crystal & case & theory & remark & result \\
\hline
slab model of the orthorhombic Pca21 HfO$_{2}$ (011) surface (free-standing, 8 cation layers) & P ∥ c, 1×2 cell, 1 O²⁻ moved (P− face → P+ face) per 74 Å² & one-shot HSE06 on r2SCAN+rVV10 orbitals and geometries & not checked against measurements; the bare film is only metastable & reaction energy ΔE$_{r}$ for placing charges on the bare slab's two surfaces (per pair, exothermic if negative) -1.267 eV; ΔIP vs. bare film (bulk VBM reference, mean of both surfaces) 0.19 eV \\
slab model of the orthorhombic Pca21 Hf$_{0.5}$Zr$_{0.5}$O$_{2}$ (001) surface (free-standing, 6 cation layers) & polar axis c, Hf and Zr in alternate planes, with 1 × (O replaced by NH) on each face per 26 Å² cell, faces named by its polarization as cut & one-shot HSE06 on r2SCAN+rVV10 orbitals and geometries & not checked against measurements; the film left that phase as it relaxed, and what it became depends on the search; rough, as the bare film leaves this phase & E(products) − E(reactants) per O replaced by NH when the bare slab reacts with NH$_{3}$ and liberates H$_{2}$O 1.097 eV \\